Calculated properties

r²SCAN on HSE06 geometries predicts that the N_O-N_O complex in cubic In2O3 (charge state +2, total spin 1, approximate point group C2) has a net spin on all the In atoms of 0.15 electrons, a net spin on all the N atoms of 1.64 electrons and a net spin on all the O atoms of 0.21 electrons.